First-principles data

| crystal | space group | method | result |
|---|---|---|---|
| tetragonal Fe2ZnGa | No. 123 | r²SCAN | principal EFG component Vzz at the Ga site -3.42 ×10²¹ V/m²; Ga quadrupolar asymmetry parameter ηQ 0.00; absolute value of eQV_zz/h at the gallium nucleus 14.1 MHz; highest-frequency Ga NQR line 7.07 MHz |
| hexagonal Pu3PtIn3Ge2 | No. 189 | r²SCAN | minimum Pt–In interatomic distance 2.83 Å; minimum In–Ge interatomic distance 2.85 Å; minimum Pu–Pt interatomic distance 3.05 Å |